Calculated properties

According to LAK on r2SCAN geometries, an In atom (bonded to 5 O; 3.42 Å from the defect) at interstitial H (charge -1; as a hydroxyl; nearest metals Zn at 2.3 Å, Zn at 2.5 Å, In at 2.8 Å, Zn at 3.3 Å and In at 3.3 Å) in non-crystalline In-Zn oxide of metal composition In:Zn = 1:1 (remark: such values missed their lab check, which had only other elements; a learned potential made the glass; it may ionize in a larger cell; metals trap two of the electrons, and in HSE06 such forms are almost never as stable as charge +1) has a quadrupole coupling C_Q of ¹¹⁵In of 273 MHz.

According to rev-vdW-DF2, the reaction Si2H6* → 2 SiH3* on Si-terminated tetragonal MoSi2(112) precovered with 3.6 (Cp) per nm² (surface cell area 1.65 nm²) (remark: this method missed its lab check on clean surfaces' barriers; the barrier may be too high, as the path starts above the reactants' lowest state; the layer rearranges into a higher form than its reference, and a lower one may exist; the search may have missed a lower arrangement of the layer; the clean surface's cell may differ in width) has an energy of the transition state less that on the clean surface, both relative to the gas of 1.11 eV.

According to HSE06-D3(BJ)//r2SCAN+rVV10, the reaction CH3* → CH2* + H* (decomposition of an adsorbed fragment; the group's H moves to a surface Si atom that is bonded to its site) at the two atoms of one dimer (Si-CH3 and bare Si) on otherwise H-covered 2×1 surface of 3C-SiC(001) (1.52 nm² surface cell) (remark: r2SCAN+rVV10 missed its lab check on barriers) has an activation barrier of 2.33 eV and a reverse barrier of 1.75 eV.

At the ωB97M-V/SMD//B3LYP-D4 level, the wet-chemical oxidation of the germanium–silicon bond in Ge(OH)F$_2$–SiH$_3$ (SiGe cluster model) by aqueous peracetic acid (stepwise oxidation mechanism, 3 additional explicit waters, etchant concentration 1 mol/L) (remark: this method missed its lab check) shows a Gibbs energy of the reactant complex relative to the separated reactants (25 °C) of 18.9 kJ/mol, a Gibbs energy of the first intermediate relative to the separated reactants (with the bond broken and nothing in its place, 25 °C) of -14.2 kJ/mol, a Gibbs energy of the second transition state relative to the separated reactants (2 H transfers, 25 °C) of -12.4 kJ/mol, a Gibbs energy of the second intermediate relative to the separated reactants (with the bond broken and nothing in its place, 25 °C) of -37.1 kJ/mol, a Gibbs energy of the third transition state relative to the separated reactants (2 Ge-O bonds form, O-O breaks and H transfer, 25 °C) of 28.5 kJ/mol and a Gibbs energy of the product complex relative to the separated reactants (25 °C) of -426.3 kJ/mol.

At the HSE06 on r2SCAN geometries level, an O atom (bonded to 2 Ga and 1 Zn; 3.35 Å from the defect) at an O vacancy (charge +2; the missing O was bonded to 2 Ga and 1 Zn; nearest metals Zn at 2.6 Å, Ga at 2.9 Å, Ga at 3.0 Å, Zn at 3.1 Å and Zn at 3.2 Å) in In-Ga-Zn oxide (amorphous, 1:1:2 metal atomic ratio) (remark: such values missed their lab check; a learned potential made the glass; includes a lasting rearrangement of the glass) shows a quadrupole coupling C_Q of ¹⁷O of 5.82 MHz.

At the r²SCAN level, S interstitial migration in tetragonal titanium trialuminide (I4/mmm) (remark: not checked against measurements) shows a migration barrier for diffusion in three dimensions (without zero-point energy) of 1.05 eV and a migration barrier for diffusion in three dimensions (with zero-point energy) of 1.02 eV.

According to TASK on r2SCAN+rVV10 geometries, a shorted capacitor of polar (Pca21) ZrO2 (001) between Ti-ended TiN(111) electrodes (8 cation planes thick, rock-salt TiN strained to fit the film, abrupt single-domain model, polarization counted from cubic fluorite, with 1/2 N added for each outermost cation at its top interface) (remark: not checked against measurements; a band edge is near the Fermi level in r2SCAN+rVV10, so carriers may spill into the film; electrons in the film probably pin an interface's barrier) has a difference between the polarities in the two interfaces' mean electron barrier (polarized up minus down) of 0.21 eV.

According to HSE06, interstitial C near the interface of SiO2 on the polar faces of 4H-SiC (model 3) (0.6 Å into the amorphous SiO2 from interface 2, the C face, (000-1), of 4H-SiC against SiO2, bonded to 1 C + 1 O at charge +2, bonded to 1 C + 1 H + 2 Si at charge -2, Fermi level at the VBM of 4H-SiC, against graphite) (remark: one site in one model; includes a wider rearrangement of the stack; the defect moves or rebonds away from this site; not converged with the cell's size; not checked against measurements) has a formation energy (charge +1) of 2.05 eV.

At the HSE06//r2SCAN+rVV10 level, the reaction H(g) → H(surface) on GaAs (110) surface, bare before adsorption, with 1.5 × 10¹⁴ H atoms/cm² adsorbed (1.35 nm² surface cell) (remark: r2SCAN+rVV10 missed its lab check on metals) shows a mean reaction energy (from zero up to this coverage) of -2.32 eV.

According to r2SCAN on HSE06 geometries, a Ti atom occupying a Hf lattice site neighboring an Y atom occupying a Zr lattice site in ordered Hf$_{0.5}$Zr$_{0.5}$O$_2$ (Pc) (polar orthorhombic phase, Hf and Zr in alternate (001) planes, charge 0, spin 1/2, about C1 symmetry, nucleus: Zr with 7 O at 1.98 to 2.29 Å, 3.15 Å from the atom with the most spin) (remark: not checked against measurements; a lower, rearranged state exists) has a quadrupole coupling eQVzz/h of ⁹¹Zr of -37.8 MHz.

At the HSE06 ΔSCF on r2SCAN+rVV10 geometries level, an F atom (in F5Mo; bonded to Mo; F-Mo 1.88 Å; one of 4 alike) of reacted MoF6 (split into F5Mo (on O) and F (on Hf)) on aminated m-HfO$_2$(001) with 3.8 bridging NH$_2$/nm² and 3.8 bridging OH/nm² (coverage = 0.95/nm2) (remark: its lab check passed, but had no case like this; the surface is metastable, as it has a lower form; other products may be lower) shows a core-level F 1s binding energy (from the vacuum level of the adsorbate-free surface, calibrated to one measured line) of 689.45 eV.

According to r²SCAN, a single C atom inserted into amorphous Ti$_{35}$Si$_{22}$N$_{43}$ (in one cell, at the most stable site, with nearby atoms Si 1.88, Ti 2.04, Ti 2.05, Ti 2.22, Ti 2.22 Å away, without zero-point energy) (remark: not checked against measurements; a site's energy may be too low, if the glass itself settled; a cell of the glass isn't fully settled; a most stable site has a host atom moved to another place, and a lower one may have been missed; a learned potential made the glass) has a solution energy at the most stable site (per atom, from diamond) of -0.02 eV.

At the r2SCAN+rVV10 level, a lone Al adatom on an Mn-doped Al(111) surface (1/4 of top-layer sites substituted) (remark: not checked against measurements; the adatom is metastable, as it's lower once it enters or rearranges the surface; the adatom is partly embedded, or the surface buckles under it; the added element's arrangement is assumed) shows a hopping diffusion barrier in the easiest direction of 0.094 eV and a barrier for exchange with a surface atom of 0.461 eV.

At the rev-vdW-DF2 level, CH$_2$OH(ads) → CH$_2$(ads) + OH(ads) on HfSi(210) (Si termination, cell axes b < c < a) (remark: this method missed its lab check) shows an activation barrier from the adsorbed reactant of 0.37 eV.

At the RPBE on rescaled r2SCAN geometries level, the P–vacancy complex in cubic tungsten (Pm$\bar{3}$n) (lowest-energy W site, thermal-equilibrium vacancies, p(P2) = 1 bar, no compound formed) (remark: not checked against measurements) shows a log10 of the solubility in P atoms per host atom (100 °C) of -7.9, a log10 of the solubility in P atoms per host atom (400 °C) of -6.1 and a log10 of the solubility in P atoms per host atom (800 °C) of -5.1.

At the ωB97M-V//ωB97X-D3(BJ) level, gaseous LaEt2(OH) (name: diethyl(hydroxo)lanthanum) (remark: not checked against measurements) shows a vertical ionization energy of 7.59 eV, an adiabatic ionization energy (the cation is rearranged) of 6.57 eV, an adiabatic electron affinity of 0.21 eV and an anion vertical detachment energy of 0.44 eV.

According to PBEsol (partly with r2SCAN force constants) + T-matrix and Boltzmann transport, Zr on Al's site in α-Al2O3 (R-3c) (neutral, 1 unpaired electron, averaged over directions) (remark: the same calculation in r2SCAN missed its lab check; leaves out scattering by the defect's spin or reorientation; sensitive to a small gap between the defect's levels) has a threshold defect concentration (lowering the lattice thermal conductivity at 300 K by 10%) of 1.8e+19 cm⁻³ and a threshold defect concentration (lowering the lattice thermal conductivity at 300 K by 50%) of 3.2e+20 cm⁻³.

At the RPBE level, diffusion of the pair of substitutional Sn and a vacancy on Al sites along the Σ5 (310)[001] symmetric tilt grain boundary in θ-CuAl2 (remark: not checked against measurements) shows a segregation energy from the same defect in bulk CuAl2 (negative if bound) of -0.97 eV.

According to r²SCAN, an O atom (bonded to 3 Ga; 2.64 Å from the defect) at interstitial H (charge -1; as H on metal; nearest metals Ga at 1.8 Å, In at 1.9 Å, Ga at 2.2 Å, Ga at 3.2 Å and Ga at 3.3 Å) in amorphous In-Ga-Zn oxide (In:Ga:Zn = 1:4:1) (remark: not checked against measurements; a learned potential made the glass; usually not the lowest form at this charge; includes a lasting rearrangement of the glass; without the cell's charged background, about 0.2 eV higher per unit of positive charge; with the core hole its sign may differ) has an initial-state O 1s binding-energy shift (relative to its element's mean in the defect-free film) of 0.04 eV and an initial-state O 1s binding-energy shift (relative to the same atom without the defect) of -0.03 eV.

According to r2SCAN+rVV10, the reaction Mg-O-H* + SiCl4 → Mg-O-SiCl3* + HCl (next cycle's ligand exchange; following O-H* + MgCp2 → O-Mg(C5H5)* + CpH and then O-Mg(C5H5)* + H2O → O-Mg(OH)* + CpH; the grafted Mg is bonded to two O and one OH of the surface) on (101)-oriented alpha-cristobalite SiO$_2$ with a silanol number of 4.9 OH/nm2 (all single silanols) (1.63 nm² supercell) (remark: the starting surface has a lower form) has a highest occupied level of the slab (before the step, relative to vacuum) of -7.20 eV, a lowest unoccupied level of the slab (before the step, relative to vacuum) of -1.58 eV, a highest occupied level of the slab (after the step, with any gaseous product gone, relative to vacuum) of -7.60 eV and a lowest unoccupied level of the slab (after the step, with any gaseous product gone, relative to vacuum) of -1.76 eV.

According to binary-encounter-Bethe (BEB) theory on G0W0 levels//ωB97X-D3(BJ), gaseous ZrF3(OH) (name: trifluoro(hydroxo)zirconium) (remark: not checked against measurements) has a total electron-impact ionization cross section at 15 eV of 0.199 Å², a total electron-impact ionization cross section at 20 eV of 1.82 Å², a total electron-impact ionization cross section at 30 eV of 4.59 Å², a total electron-impact ionization cross section at 50 eV of 7.52 Å², a total electron-impact ionization cross section at 70 eV of 8.78 Å² and a total electron-impact ionization cross section at 100 eV of 9.33 Å².

According to r²SCAN, an O atom (bonded to 3 Ga; 3.02 Å from the defect) at interstitial H (charge +1; as a hydroxyl; nearest metals Ga at 2.5 Å, Ga at 2.5 Å, Ga at 2.8 Å, Ga at 2.9 Å and Ga at 3.2 Å) in amorphous Ga2O3 (remark: not checked against measurements; a learned potential made the glass; includes a lasting rearrangement of the glass; without the cell's charged background, about 0.2 eV higher per unit of positive charge; with the core hole its sign may differ) has an initial-state O 1s binding-energy shift (relative to its element's mean in the defect-free film) of 0.73 eV and an initial-state O 1s binding-energy shift (relative to the same atom without the defect) of 0.05 eV.

At the DD-PBE0 on HSE06 geometries level, a Co atom occupying a Hf lattice site in tetragonal hafnium silicate (I4$_1$/amd) (charge 0, spin 5/2, about Cs symmetry, nucleus: Co with 6 O at 1.98 to 2.12 Å, part of the defect and with the most spin) (remark: transition-metal guests' couplings missed their lab check; the orbital term is left out, and may be large) shows an isotropic ⁵⁹Co hyperfine coupling a of -145 MHz and an axial ⁵⁹Co hyperfine coupling b (A∥ = a + 2b) of 35.0 MHz.

At the r2SCAN-D4//ωB97X-D3(BJ) level, the gas-phase dissociative ionization e⁻ + BMe3(thf) → BMe3 + THF⁺ + 2 e⁻ (thf: tetrahydrofuran) (remark: not checked against measurements) shows a thermochemical threshold energy at 0 K of 9.18 eV.